BEEF-vdW on rev-vdW-DF2 geometries run on silanol-terminated alpha-quartz SiO2(0001) (9.7 OH nm⁻², all geminal), ordered monolayer of the silanetriol C11H27NO3Si (O-H* + R-Si(OH)3 → O-Si(OH)2R* + H2O, R = 11-aminoundecyl), coverage 4.87 molecules nm⁻², 1 per surface cell (remark: this kind of calculation missed its lab check; such changes were mostly too negative; the silanes aren't cross-linked; includes a rearrangement of the surface) finished: work function change upon coating (vacuum level shift, no band bending) = -1.97 eV
r2SCAN run on amorphous In-Ga-Zn-O (In:Ga:Zn = 1:3:2), O atom (bonded to 1 In and 2 Ga; 2.95 Å from the defect) at an O vacancy holding one H (charge +1; as H on metal; the missing O was bonded to 2 Ga and 1 Zn; nearest metals Ga at 1.8 Å, Zn at 2.0 Å, Ga at 2.8 Å, Zn at 3.3 Å and Ga at 3.5 Å) (remark: not checked against measurements; a learned potential made the glass; includes a lasting rearrangement of the glass; without the cell's charged background, about 0.2 eV higher per unit of positive charge; with the core hole its sign may differ) finished: initial-state chemical shift of the O 1s binding energy from its mean in the defect-free film = 0.45 eV, initial-state O 1s core-level shift (CLS) from the same atom's binding energy in the pristine structure = -0.07 eV
r2SCAN run on Ge3N4 (space group P63/m), structure type β-Si3N4, shear loading on (0001) parallel to [-12-10], other σ_ij = 0 finished: strain normal to the shear plane at 1.4% shear strain = 0.0 %, strain normal to the shear plane at 3.5% shear strain = -0.1 %, strain normal to the shear plane at 7% shear strain = -0.3 %, strain normal to the shear plane at 10.5% shear strain = -0.5 %, strain normal to the shear plane at 14% shear strain = -0.9 %, strain normal to the shear plane at 17.5% shear strain = -1.4 %
B3LYP-D4/C-PCM run on H3O⁺-assisted hydrolysis of GaCl2(H2O)–OGa(OH)2(H2O) (a cluster mimicking Ga2O3) at the Ga–O bond in water, 1 M etchant, +3 explicit H2O, hydrolytic cleavage (remark: this method missed its lab check; the metal has fewer neighbors than in many solids, so may react far more easily than its film; the metal may hold too few waters; ωB97M-V's barriers on metals are below measured ones; forms with a further bridge, which can be much lower, were left out) finished: free energy rise between the two structures that determine the ωB97M-V barrier (25 °C) = 34.5 kJ mol⁻¹
HSE06 + one-dimensional multiphonon theory run on GaAs, Se_{As}–v_{As}, spin-polarized, total moment 0 μB at charge state +2 and 1 μB at charge state +1 (remark: one charge is never the lowest (negative U); the pair isn't bound at some charges; the carrier changes its orbital on the way; one vibration describes it poorly; from an extrapolated curve; other routes probably dominate; such values missed their lab check badly, and real capture can be far faster) finished: σ_n(T = 300 K) for direct multiphonon capture of an electron at a defect of charge +2 = 4.3e-15 cm², σ_n(T = 150 K) for direct multiphonon capture of an electron at a defect of charge +2 = 5.3e-15 cm², σ_n(T = 450 K) for direct multiphonon capture of an electron at a defect of charge +2 = 3.2e-15 cm², C_n (300 K, direct multiphonon capture, defect charge q = +2 before capture) = 2e-07 cm³/s, apparent activation energy for thermally activated electron capture, from σ_n(T) near 300 K, capture at charge +2 = -0.01 eV
HISS run on an O vacancy with added H near the interface of SiO2 on Si0.75Ge0.25(001) strained to Si, 5.6 Å into the amorphous SiO2 from interface 1 (remark: one site in one model; not checked against measurements) finished: passivation reaction energy relative to H2 molecules, with the Fermi level at Si0.75Ge0.25 midgap (negative if exothermic) = 0.21 eV
HISS run on GaN, Al_{Ga}–v_{N}, spin-polarized, total moment 0 μB at charge state +3 and 1 μB at charge state +2 (remark: one charge is never the lowest (negative U); the pair isn't bound at some charges; such values missed their lab check) finished: ΔE_rel at q = +3, initial geometry q = +2 = 1.01 eV, Huang–Rhys factor for lattice relaxation after the charge-state change +2 → +3, evaluated in charge state +3 = 40, effective vibrational quantum ħΩ at charge +3 along the generalized coordinate Q between charge states +3 and +2 = 22 meV, ΔE_rel at q = +2, initial geometry q = +3 = 1.07 eV, Huang–Rhys factor for lattice relaxation after the charge-state change +3 → +2, evaluated in charge state +2 = 39, effective vibrational quantum ħΩ at charge +2 along the generalized coordinate Q between charge states +3 and +2 = 25 meV
rev-vdW-DF2 run on (2×1)-reconstructed Si(100) surface with each dimer atom capped by a single H, band of the skeletal bend at N bonded to two C and Hf (mixed with the symmetric N-C stretch of CH2 bonded to C and N; rock of CH3 bonded to C; the highest in wavenumber of 3 such; one mode per cell) at the reacting site after the step Si-H* + Hf(NEt2)4 → Si-Hf(NEt2)3* + HNEt2, cell area 1.2 nm² (remark: the product may have lower forms) finished: harmonic wavenumber = 553 1/cm
RPBE//rev-vdW-DF2 run on BH3* → BH2* + H* on Mo(321) already carrying 3.6 × 10¹⁴ N(CH3)2/cm², surface cell area 1.11 nm² (remark: any barrier to entering the layer is left out) finished: apparent activation energy relative to the gas-phase reactant = -1.87 eV
HSE06 run on ZnGaInO4 (space group P2/m), point defect v_{O}, Ga and Zn ordered in rows, charge +1, spin 1/2, on the O site with 3 In and 1 Zn at a mean 2.12 Å, about Cs symmetry, nucleus: In with 5 O at 2.12 to 2.22 Å, 3.42 Å from the atom with the most spin, mean of 2 alike (remark: this charge is never the stable one; the isotropic part lacks core polarization) finished: indium-115 isotropic HFC constant = 809 MHz, ¹¹⁵In dipolar hyperfine coupling T (A∥ = A_iso + 2T) = 25.3 MHz
r2SCAN run on A-La2O3, point defect Fe_{La}, spin-polarized, total moment 5 μB at charge state 0 and 4 μB at charge state -1 finished: configuration-coordinate difference ΔQ between the q = 0 and q = -1 equilibrium geometries = 5.06 amu^½ Å, ΔR_max between charge states 0 and -1 = 0.81 Å
r2SCAN+rVV10 run on ferroelectric Pca2_1 HfO2(111) film sandwiched between Ru(0001) electrodes under short-circuit conditions, 6 cation planes thick, hcp Ru strained to fit the film, abrupt single-domain model, polarization counted from cubic fluorite, with 1/2 H added for each outermost cation at its top interface, at the bottom electrode (remark: this method missed its lab check; includes any change in the interface's bonding) finished: change in electron barrier height on polarisation reversal (pointing away from the electrode minus towards it) = -0.23 eV, effective charge-screening length l_eff = -0.030 Å